First-principles data

- Σ5(310) grain boundary in molybdenum with carbon replacing the host atom at the small-volume site: LDA (VASP, on a learned potential's structure, grain ang: 16, relaxed ang: 10) GB segregation energy E_seg per defect -2.54 eV